Calculated properties

* a Ge vacancy near the interface of HfO2 on Ge(001), 3.2 Å into the Ge from interface 1, the upper (001) face of Ge against HfO2, at a site bonded to 4 Ge: HSE06 (remark: one site in one model; includes a wider rearrangement of the stack; an unsure charge correction; this method missed its lab check) defect level for the vertical transition from charge +2 to +1, measured from the germanium valence band edge 0.70 eV, lattice relaxation energy following the vertical +2 → +1 transition 0.15 eV, defect level for the vertical transition from charge +1 to +2, measured from the germanium valence band edge 0.43 eV, lattice relaxation energy following the vertical +1 → +2 transition 0.12 eV, ΔQ (+2/+1) 2.8 amu^½ Å
* interface-near V_Ge in pseudomorphically strained Ge on Si(001), 5.1 Å into the Ge from interface 1, at a site bonded to 4 Ge: HSE06 (remark: one site in one model; this method missed its lab check) defect level for the vertical transition from charge -2 to -1, measured from the germanium valence band edge 0.15 eV, lattice relaxation energy following the vertical -2 → -1 transition 0.13 eV, ΔQ (-1/-2) 3.2 amu^½ Å